First-principles data

- amorphous hydrogenated silicon carbide (a-SiC:H) containing 42 at.% hydrogen (Si40C44H60 model), reaction Si-C + H2S → Si-SH + H-C of one molecule with one Si-C bond, at one 1.89 Å bond picked for a low product, with the attacked Si bonded to 4 C, and the leaving C to 1 H and 3 Si at angles of 84°, 113° and 116° to the bond, at the transition state: r2SCAN+rVV10 (remark: the glass is a bond-switching model; the highest of 2 saddles) distance from the attacked Si to the leaving C 2.51 Å, distance from the attacked Si to the molecule's S 2.31 Å, distance from the molecule's S to the transferred H 1.36 Å, distance from the leaving C to the transferred H 2.72 Å